{"formula": "hexagonal La2O3", "sg": "P-3m1", "case": "Ge on La's site, net spin 1 μB at charge 0 and 0 μB at charge -1, in a metastable form at charge -1", "xc": "HSE06 + one-dimensional multiphonon theory", "remark": "one charge is never the lowest (negative U); one vibration describes it poorly; the host also self-traps holes; other routes probably dominate; such values missed their lab check badly, and real capture can be far faster", "direct multiphonon capture cross-section at 300 K (hole capture at charge -1) [cm²]": 1.9e-17, "direct multiphonon capture cross-section at 150 K (hole capture at charge -1) [cm²]": 3.8e-18, "direct multiphonon capture cross-section at 450 K (hole capture at charge -1) [cm²]": 8.7e-17, "direct multiphonon capture coefficient at 300 K (hole capture at charge -1) [cm³/s]": 1.5e-10, "activation energy of the capture cross-section near 300 K (hole capture at charge -1) [eV]": 0.09}
{"formula": "W/Rh(100), single adatom at a close-packed step", "xc": "r2SCAN+rVV10", "remark": "this method missed its lab check on metal adatoms; the adatom is metastable, as it's lower once it enters or rearranges the surface; the program warned about an electronic state; the slab's magnetism may be an artefact", "adsorption energy at the step's foot, from the free atom (negative if bound) [eV]": -7.951}
{"formula": "the gas-phase ligand exchange HfF4 + Al(N(CH3)2)3 → Hf(N(CH3)2)F3 + Al(N(CH3)2)2F", "xc": "PBE0-D3(BJ)//ωB97X-D3(BJ)", "remark": "not checked against measurements", "reaction enthalpy at 298 K [kJ/mol]": -2.4}
{"formula": "amorphous In-Zn-O with In:Zn = 5:1", "case": "In atom (bonded to 5 O at 2.04 to 2.23 Å), sample 4, generated by quenching, no defect introduced", "xc": "LAK on r2SCAN geometries", "remark": "such values missed their lab check, which had only other elements; a learned potential made the glass; the sign means little, as η is near 1", "quadrupole coupling C_Q of ¹¹⁵In [MHz]": -325}
{"formula": "amorphous In-Ga-Zn oxide (In:Ga:Zn = 4:1:1)", "case": "O atom (bonded to 2 In and 2 Zn; 2.76 Å from the defect) at interstitial H (charge -1; as H on metal; nearest metals In at 1.8 Å, In at 2.1 Å, Zn at 3.0 Å, In at 3.1 Å and In at 3.4 Å)", "xc": "HSE06 on r2SCAN geometries", "remark": "such values missed their lab check; a learned potential made the glass; usually not the lowest form at this charge", "quadrupole coupling C_Q of ¹⁷O [MHz]": 0.90}
{"formula": "one In atom on free-standing monolayer 1H-MoS2 with O in place of both S atoms of one column", "case": "where it lands", "xc": "r2SCAN+rVV10", "Bader charge of In [e]": 0.81, "shortest In-O distance [Å]": 2.28}
{"formula": "w-aluminium nitride", "case": "(Hf_Al–Sc_Al) defect complex, charge -1, spin 1, about Cs symmetry, nucleus: N with 2 Al at 1.80 Å, 1 Hf at 2.05 Å and 1 Sc at 2.15 Å, 2.05 Å from the atom with the most spin", "xc": "PBEsol on HSE06 geometries", "isotropic ¹⁴N hyperfine coupling a [MHz]": -1.58, "axial ¹⁴N hyperfine coupling b (A∥ = a + 2b) [MHz]": -0.66, "quadrupole coupling eQVzz/h of ¹⁴N [MHz]": -0.69, "net spin on the atom (in its Voronoi cell) [electrons]": 0.098}
{"formula": "bare m-ZrO₂(1̄11) surface", "case": "C atom (bonded to 2 F and C) of intact adsorbed hexafluorobutadiene, adsorbed at a surface density of 0.75 × 10¹⁴ per cm²", "xc": "r2SCAN on r2SCAN+rVV10 geometries", "remark": "at best metastable, as a reacted form is lower", "Bader charge of C (ground state) [e]": 1.09, "Bader charge of C (with the core hole, counting its charge) [e]": 0.28, "adsorbate's gain of Bader electrons with the core hole (which overstates the charge transfer)": 0.23}
{"formula": "the first intermediate in the aqueous cleavage of the Al-N bond of Al(OH)2(H2O)-NHAl(OH)2(H2O) (a cluster model of AlN) by two HF", "case": "3 further explicit waters, etchant at 1 mol/L, its parts already together, a path on which the metal first binds the new group; at this point: with the bond whole and a new group other than water on the metal", "xc": "B3LYP-D4/C-PCM", "angle between the new bond and the bond to the leaving group [degrees]": 94}
{"formula": "one F atom on free-standing graphene with an N-substituted divacancy (4 rim atoms replaced)", "xc": "transition-state theory on HSE06-D3(BJ) on r2SCAN+rVV10 geometries", "remark": "not checked against measurements; the atom probably desorbs more easily than it passes; rough, by a factor of ten or more; no tunnelling", "log10 of the rate of crossing the barrier through the sheet in s⁻¹ (from where it lands, 25 °C)": -21.8, "log10 of the rate of crossing the barrier through the sheet in s⁻¹ (from where it lands, 400 °C)": -2.7}
{"formula": "gas-phase reaction [ZnMeF]2 → 2 ZnMeF", "xc": "a collision-limit estimate on ωB97M-V//PBE0-D3(BJ)", "remark": "not checked against measurements", "log10 of an upper bound on the high-pressure rate constant in s⁻¹ (200 °C)": 4.1, "log10 of an upper bound on the high-pressure rate constant in s⁻¹ (300 °C)": 6.4, "log10 of an upper bound on the high-pressure rate constant in s⁻¹ (400 °C)": 7.9}
{"formula": "amorphous InGaZnO_x (In/Ga/Zn molar ratio 3/2/1)", "case": "O atom (bonded to 3 In at 2.08 to 2.16 Å), sample 3, generated by quenching, no defect introduced", "xc": "r2SCAN with semicore states", "remark": "such values missed their lab check; a learned potential made the glass", "quadrupole coupling C_Q of ¹⁷O [MHz]": 4.92}
{"formula": "solid CuCl", "sg": "F-43m", "case": "etch reaction CuCl(s) + Hhfac(g) → Cu(hfac)(g) + HCl(g)", "xc": "r2SCAN+rVV10", "overall reaction energy per atom removed [eV]": 2.52}
{"formula": "dissociation of adsorbed CH₃C(O)CHC(CH₂)O into adsorbed CH₃C(O)CHCCH₂ and adsorbed O on the Si-terminated (011) surface of IrSi (b < a < c setting) precovered with 15.3 Si per nm²", "case": "1.57 nm² of surface per periodic cell", "xc": "optB88-vdW//rev-vdW-DF2", "remark": "the same calculation in rev-vdW-DF2 missed its lab check on clean surfaces' barriers; the barrier may be too high, as the path starts above the reactants' lowest state; the surface itself rearranges; the layer is metastable", "energy of the transition state less that on the clean surface, both relative to the gas [eV]": -0.43}
{"formula": "adsorbed AlCl on θ-CuAl₂(101) with mixed Al/Cu termination", "xc": "detailed balance with unit sticking on RPBE//rev-vdW-DF2", "remark": "the same calculation in rev-vdW-DF2 missed its lab check on binding energies", "log10 of the desorption rate constant in s⁻¹ (200 °C)": -1.7, "log10 of the desorption rate constant in s⁻¹ (300 °C)": 1.3, "log10 of the desorption rate constant in s⁻¹ (400 °C)": 3.3}
{"formula": "an S vacancy near the interface of amorphous HfO2 on monolayer WS2", "case": "1.5 Å into the monolayer WS2 from interface 2, total charge +1, reaction: H in the S vacancy → the vacancy + H on a nearby anion", "xc": "r2SCAN+rVV10 + harmonic transition-state theory", "remark": "one path at one site in one model; only H's modes are counted; no tunnelling; not checked against measurements", "kinetic isotope effect on the forward rate, hydrogen over deuterium (at 125 °C)": 1.0, "kinetic isotope effect on the forward rate, hydrogen over deuterium (at 400 °C)": 1.2}
{"formula": "bare (11̄02)-oriented α-Al₂O₃ surface", "case": "etch step *OH + *OH → *O + H2O(g) (H2O forming from OH and a neighbouring OH; once the site has reacted with 2 HF), computational cell spanning 1.22 nm² in the surface plane", "xc": "HSE06-D3(BJ)//r2SCAN+rVV10", "remark": "not checked against measurements; a better way to the gas may need less; the product is barely a minimum", "desorption energy of the gaseous product [eV]": 2.33}
{"formula": "amorphous In-Ga-O with In:Ga = 1:5", "case": "O atom (bonded to 1 In and 2 Ga; 3.68 Å from the defect) at interstitial H (charge -1; as a hydroxyl; nearest metals Ga at 2.3 Å, Ga at 2.6 Å, In at 2.7 Å, Ga at 2.8 Å and Ga at 3.1 Å)", "xc": "r2SCAN", "remark": "not checked against measurements; a learned potential made the glass; metals trap two of the electrons, and in HSE06 such forms are almost never as stable as charge +1; without the cell's charged background, about 0.2 eV higher per unit of positive charge; with the core hole its sign may differ", "initial-state O 1s binding-energy shift (relative to its element's mean in the defect-free film) [eV]": 0.50, "initial-state O 1s binding-energy shift (relative to the same atom without the defect) [eV]": 0.24}
{"formula": "fluorinated wurtzite ZnO(10-10), with 11.9 F per nm²", "case": "C atom (in C5HF6O2; bonded to 3 F and C; one of 2 alike) of reacted hexafluoroacetylacetone (enol) (split into C5HF6O2 (on Zn) and H (on O)), coverage 0.75 per nm²", "xc": "r2SCAN ΔSCF on r2SCAN+rVV10 geometries", "remark": "not checked against measurements; the surface is metastable, as it has a lower form; other products may be lower", "core-level C 1s binding-energy shift (relative to C bonded to 3 F and C in gaseous Hhfac, a mean over 2 such atoms) [eV]": -0.59, "initial-state part of the C 1s shift (relative to C bonded to 3 F and C in gaseous Hhfac, a mean over 2 such atoms) [eV]": 0.48, "final-state (screening) part of the C 1s shift (relative to C bonded to 3 F and C in gaseous Hhfac, a mean over 2 such atoms) [eV]": -1.07}
{"formula": "amorphous In-Zn-O with In:Zn = 1:2", "case": "O atom (bonded to 1 In and 3 Zn; 2.25 Å from the defect) at interstitial H (charge +1; as a hydroxyl; nearest metals Zn at 2.5 Å, Zn at 2.6 Å, Zn at 2.6 Å, Zn at 2.7 Å and Zn at 2.9 Å)", "xc": "LAK on r2SCAN geometries", "remark": "such values missed their lab check; a learned potential made the glass; the sign means little, as η is near 1", "quadrupole coupling C_Q of ¹⁷O [MHz]": -2.09}
{"formula": "LaCl₃ (101̄0) surface", "case": "reaction La* + 3 Cl* + 2 Hdmae(g) → La vacancy + LaCl(dmae)2(g) + 2 HCl(g) (dmae = 2-dimethylaminoethoxide) at a top La atom (originally bonded to 8 Cl), simulation cell with a 1.96 nm² cross-section parallel to the surface", "xc": "HSE06-D3(BJ)//r2SCAN+rVV10", "remark": "r2SCAN+rVV10 missed its lab check on which materials etch", "overall reaction energy per atom removed [eV]": 5.07}
{"formula": "reaction of TaF₃I₂ with HI to form TaF₂I₃ and HF in the gas phase", "xc": "PBE0-D3(BJ)//ωB97X-D3(BJ)", "remark": "the same calculation in ωB97M-V missed its lab check on activation energies; the saddle lies below the separated products", "activation enthalpy at 298 K (from separated reactants, singlet path) [kJ/mol]": 29.4}
{"formula": "gaseous Se(OH)(OtBu)", "case": "name: (tert-butoxo)(hydroxo)selenium", "xc": "G0W0@ωB97X-D3(BJ)//ωB97X-D3(BJ)", "binding energy of occupied level 7 (counted from the highest, with levels of like energy grouped) [eV]": 13.3, "binding energy of occupied level 8 (counted from the highest, with levels of like energy grouped) [eV]": 13.6, "binding energy of occupied level 9 (counted from the highest, with levels of like energy grouped) [eV]": 14.3, "binding energy of occupied level 10 (counted from the highest, with levels of like energy grouped) [eV]": 14.5, "binding energy of occupied level 11 (counted from the highest, with levels of like energy grouped) [eV]": 15.6, "binding energy of occupied level 12 (counted from the highest, with levels of like energy grouped) [eV]": 15.7}
{"formula": "amorphous In-Ga-Zn oxide (In:Ga:Zn = 2:1:1)", "case": "defect-free", "xc": "HSE06 ΔSCF on r2SCAN geometries", "remark": "such values missed their lab check; a learned potential made the glass", "change in the mean binding-energy difference O 1s less In 3d (relative to crystalline In2O3, highest of 8 quenched samples) [eV]": 0.07, "scatter (1σ) of the change in the mean binding-energy difference O 1s less In 3d (over 8 quenched samples) [eV]": 0.05, "change in the mean binding-energy difference O 1s less Zn 2p (relative to crystalline ZnO, mean over 8 quenched samples) [eV]": -0.41, "change in the mean binding-energy difference O 1s less Zn 2p (relative to crystalline ZnO, lowest of 8 quenched samples) [eV]": -0.49, "change in the mean binding-energy difference O 1s less Zn 2p (relative to crystalline ZnO, highest of 8 quenched samples) [eV]": -0.21, "scatter (1σ) of the change in the mean binding-energy difference O 1s less Zn 2p (over 8 quenched samples) [eV]": 0.09}
{"formula": "amorphous InGaZnO4 (cooled at 3 K/ps)", "case": "Zn atom (with a share of the trapped electrons; neighbours O at 1.98, 2.06 and 2.13 Å; nearest metal Ga at 2.44 Å; 1.72 Å from the defect) at an O vacancy holding one H (charge -1; as H on metal; the missing O was bonded to 2 Ga and 2 Zn; nearest metals Ga at 1.6 Å, Zn at 1.7 Å, Zn at 2.0 Å, Ga at 2.5 Å and Zn at 3.4 Å)", "xc": "HSE06 ΔSCF on r2SCAN geometries", "remark": "not checked against measurements; a learned potential made the glass; it may ionize in a larger cell; metals trap two of the electrons, and in HSE06 such forms are almost never as stable as charge +1; without the cell's charged background, about 0.2 eV higher per unit of positive charge", "core-level Zn 2p binding-energy shift (relative to its element's mean in the defect-free film) [eV]": -0.16}
{"formula": "splitting of cyclo[CH₂CH₂CHCHCH] into cyclopentadiene and atomic hydrogen on iridium (100) (all species adsorbed)", "xc": "rev-vdW-DF2", "remark": "not checked against measurements", "reaction energy (each species adsorbed separately) [eV]": -0.82}
{"formula": "V_As centre in the near-interface region of Al₂O₃ on cation-terminated In₀.₅Ga₀.₅As(001)", "case": "4.9 Å into the In₀.₅Ga₀.₅As from interface 1, its upper cation-terminated (001) face against Al₂O₃", "xc": "HISS", "remark": "one site in one model; one charge is only metastable; the defect moves or rebonds away from this site; includes a wider rearrangement of the stack; the same calculation in HSE06 missed its lab check", "transition level above valence band of In0.5Ga0.5As (-2/-3) [eV]": 1.26}
{"formula": "Br + Si(CH₃)₄ → HBr + Si(CH₂)(CH₃)₃ (abstraction, gas phase)", "xc": "collision-limit rate theory on PW6B95-D3(BJ)//ωB97X-D3(BJ)", "remark": "no saddle was found, and the real rate may be far lower", "log10 of an upper bound on the rate constant in cm³ molecule⁻¹ s⁻¹ (100 °C, high-pressure limit)": -15.0, "log10 of an upper bound on the rate constant in cm³ molecule⁻¹ s⁻¹ (200 °C, high-pressure limit)": -13.2, "log10 of an upper bound on the rate constant in cm³ molecule⁻¹ s⁻¹ (300 °C, high-pressure limit)": -12.0, "log10 of an upper bound on the rate constant in cm³ molecule⁻¹ s⁻¹ (400 °C, high-pressure limit)": -11.1}
{"formula": "the reaction Al(N(CH3)2)(EtCp)* → Al(N(CH3)2)* + (EtCp)* on Al/Ru-terminated RuAl(110)", "xc": "r2SCAN+rVV10//rev-vdW-DF2", "remark": "this method puts whole depositions too far uphill; an adsorbate's ring lies on the surface, and has nearly left its metal; the slab's lower magnetic state isn't used", "reaction energy (each species adsorbed separately) [eV]": -0.34}
{"formula": "vapor-phase conversion of CoCl₂ into CoH(OH)Cl₂ via H₂O oxidative addition", "xc": "transition-state theory with Eckart tunneling on ωB97M-V//ωB97X-D3(BJ)", "remark": "this method missed its lab check on rates; needs a change of spin, so may be far slower; may be far slower at low pressure; a path in another spin may be far faster", "log10 of the reaction probability per collision (100 °C, doublet path, high-pressure limit)": -42.5, "log10 of the reaction probability per collision (200 °C, doublet path, high-pressure limit)": -34.2, "log10 of the reaction probability per collision (300 °C, doublet path, high-pressure limit)": -28.8, "log10 of the reaction probability per collision (400 °C, doublet path, high-pressure limit)": -24.9}
{"formula": "antiparallel bilayer of GaSe-type AlSe on SnS2 in AbC CbbC stacking", "case": "atomic planes listed from the bottom, A/B/C for anions, layers strained to share one in-plane unit cell", "xc": "optB86b-vdW", "remark": "not checked against measurements", "electrostatic potential step (vacuum above minus below) [mV]": 43.9}
{"formula": "TaB2", "sg": "P6/mmm", "case": "Re on Ta's site", "xc": "PBEsol on r2SCAN geometries", "remark": "not checked against measurements", "solution energy (against bulk Re and bulk Ta) [eV]": 2.78}